Task: estimate the HSE06 on r2SCAN geometries result for a Zn atom (neighbours O at 1.92, 1.93, 2.01 and 2.02 Å; nearest metal Zn at 2.83 Å; 2.23 Å from the defect) at interstitial H (charge +1; as a hydroxyl; nearest metals Zn at 2.2 Å, Ga at 2.4 Å, Zn at 2.4 Å, In at 2.6 Å and In at 2.8 Å) in a-InGaZnO (In:Ga:Zn = 2:1:1) (remark: such values missed their lab check; a learned potential made the glass).
Answer: quadrupole coupling C_Q of ⁶⁷Zn 15.8 MHz and field-gradient asymmetry η 0.59